Simulation summary

HSE06 on r2SCAN geometries run on InGaZnO₄ in the amorphous state, Zn atom (bonded to 4 O; 3.96 Å from the defect) at an O vacancy (charge +2; the missing O was bonded to 2 In and 1 Zn; nearest metals In at 2.0 Å, In at 2.1 Å, Zn at 2.8 Å, Zn at 3.5 Å and Ga at 3.6 Å) (remark: such values missed their lab check; a learned potential made the glass; includes a lasting rearrangement of the glass) finished: quadrupole coupling C_Q of ⁶⁷Zn = 33.2 MHz
transition-state theory on HSE06-D3(BJ)//r2SCAN+rVV10 run on a-Si₃N₄ surface bearing 4.3 NH₂ groups and 4.3 NH groups per nm², reaction N-H* + Ru(EtCp)2 → N-Ru(EtCp)* + EtCpH (Ru(EtCp)2 = bis(ethylcyclopentadienyl)ruthenium) at a full inhibitor layer of acetylacetone (enol) (bound by Hacac + NH2* → C5H7O2* + NH3; 3.4 per nm²), 1.16 nm² slab cell, gas phase at 10 Pa (remark: not checked against measurements; from a constrained structure, not a true saddle; its edge-sharing tetrahedra may be unusually reactive; one patch of a glass that a learned potential made; the slab has a lower form; with estimated vibrations) finished: Arrhenius activation energy of the reaction from the adsorbed state (250 °C) = 6.61 eV, log10 of the rate constant of the reaction from the adsorbed state in s⁻¹ (250 °C) = -50.7, log10 of the reaction probability per collision (250 °C) = -62.7
r2SCAN+rVV10 run on amorphous WO₃ with 4.1 OH/nm² (model of the native oxide on W), reaction Ru(cymene)(chd) → C16H21Ru* + H* (by C-H scission; Ru(cymene)(chd) = (1,3-cyclohexadiene)(p-cymene)ruthenium), 1.46 nm² supercell (remark: one patch of a glass that a learned potential made) finished: length of the new H-O bond in the product = 0.97 Å, length of the new C-W bond in the product = 2.12 Å
LAK on r2SCAN geometries run on amorphous In-Ga-Zn-O (In:Ga:Zn = 1:3:6), Zn atom (neighbours O at 1.89, 1.93, 2.01 and 2.05 Å; nearest metal In at 3.08 Å; 4.38 Å from the defect) at an O vacancy (charge +1; the missing O was bonded to 1 Ga and 3 Zn; nearest metals Ga at 1.7 Å, Zn at 2.1 Å, Zn at 2.4 Å, Zn at 2.7 Å and Zn at 3.3 Å) (remark: not checked against measurements; a learned potential made the glass; the isotropic part lacks core polarization; this form is never the stable one in HSE06) finished: isotropic ⁶⁷Zn hyperfine coupling = 22.1 MHz, principal ⁶⁷Zn hyperfine value (smallest in size) = 21.0 MHz, principal ⁶⁷Zn hyperfine value (middle in size) = 21.4 MHz, principal ⁶⁷Zn hyperfine value (largest in size) = 23.9 MHz
DFT-PBEsol run on Pca2_1 HfO₂:(La,Ti) with 12.5% La and 6.25% Ti on the cation sublattice and 3.12% charge-compensating V_O on the O sublattice, 0 GPa, Hf₂₆La₄Ti₂O₆₂ quasirandom supercell, single configuration, single domain, 1-axis on the long axis, 3-axis on the polarization vector as defined from cubic fluorite (remark: not checked against measurements; the polar phase is strongly distorted; uncertain, as one strain is very soft) finished: piezoelectric constant d31 = -4.4 pm/V, piezoelectric constant d32 = 1.6 pm/V, piezoelectric constant d15 = -16.7 pm/V, piezoelectric constant d24 = 2.8 pm/V
harmonic transition-state theory on optB88-vdW//rev-vdW-DF2 run on the reaction PH2* → PH* + H* on Si-terminated IrSi(011) (axes b < a < c) (remark: the same calculation in rev-vdW-DF2 missed its lab check on barriers) finished: log10 of the forward rate constant in s⁻¹ (200 °C) = 7.3, log10 of the forward rate constant in s⁻¹ (300 °C) = 8.3, log10 of the forward rate constant in s⁻¹ (400 °C) = 9.1, log10 of the backward rate constant in s⁻¹ (300 °C, per site at unit coverages) = 7.5
r2SCAN on r2SCAN+rVV10 geometries run on fluorinated bixbyite Y₂O₃(111) at a bridging F coverage of 3.1 nm⁻², surface F atom (bonded to 2 Y; level with the surface's top heavy atom; one of 2 alike) finished: Bader charge of F (ground state) = -0.86 e, Bader charge of F (with the core hole, counting its charge) = -0.03 e
r2SCAN+rVV10 run on W(NtBu)2(NMe2)2 adsorbed on bare α-quartz SiO2(0001), closed by siloxane bridges, undissociated, 0.70 molecules/nm² (remark: not checked against measurements) finished: adsorption energy (negative if bound) = -0.72 eV